Simulation summary

Calculations on CaCo₃O(PO₄)₃ (P2₁/m, no. 11) with r2SCAN+U yield a modulus of elasticity in shear of 36 GPa and a Young's modulus of 97 GPa.
Experiment gives SiS2 (Ibam) a formation enthalpy of -250.6 kJ/mol (298 K). Calculations on SiS2 (P42/nmc) with DFT-HSE06 yield a formation enthalpy of -0.7 eV atom⁻¹.
Calculations on Ti₄CO₃ (Pm3̄m, no. 221) with DFT-r2SCAN yield a median-to-maximum ratio of the plasma frequencies along the three principal axes of 1, a fraction of incident solar radiation absorbed by a flat surface of 23 %, a T_vis (daylight, 10 nm thick film) of 47 %, a −ε′/ε″ (633 nm) of 2.15, an optical reflectivity at a wavelength of 633 nm of 81 % and a reflectance contrast between polarisations at 633 nm of 0 points.
Calculations on a (110) slab of Y₂O₂(CO₃) (Cmcm, no. 63) with DFT-r2SCAN yield a VBM depth below vacuum of 6.7 eV.
Calculations on Tc11Ge (Pmm2) (no spin) with DFT-r2SCAN yield a ρ_calc of 11.23 g/cm^3, an atomization energy per atom of 6.10 eV atom⁻¹ and a DOS at EF of 0.729 per eV per atom.
Calculations on Pa₂PbC (P4/nmm, no. 129) with DFT-r2SCAN yield a ρ_calc of 12.54 g/cm^3, an E_hull (compound itself excluded from the hull) of 184 meV atom⁻¹, an atomization energy per atom of 6.00 eV atom⁻¹ and a DOS at EF of 1.12 per eV per atom.
Calculations on Sr₅Ta₄O₁₅ (P3̄m1, no. 164) with DFT-HSE06 yield a formation enthalpy of -3.1 eV atom⁻¹.
When BaTa2O6 (orthorhombic) is measured, the band gap is 4.1 eV. With DFT-HSE06, we obtain for BaTa₂O₆ (Fm3̄m, no. 225) a calculated energy band gap of 3.4 eV.